Calculated properties

| Compound | Space group | System | Theory | Result |
|---|---|---|---|---|
| AgBS2 | I-42d | carriers: both | a model fitted to full electron-phonon transport (PBEsol, on bands fitted to HSE06's, with spin-orbit coupling) | peak directionally averaged thermoelectric power factor for electrons, predicted by a model fit to full matrix elements 9.5 μW/(cm K²); highest direction-averaged hole power factor (PF), modeled by a fit to full matrix elements 26 μW/(cm K²) |
| germanium dibromide (GeBr2) | P2_1/m | carriers: electrons | a model fitted to full electron-phonon transport (PBEsol, on bands fitted to HSE06's) | peak directionally averaged thermoelectric power factor for electrons, predicted by a model fit to full matrix elements 6.3 μW/(cm K²) |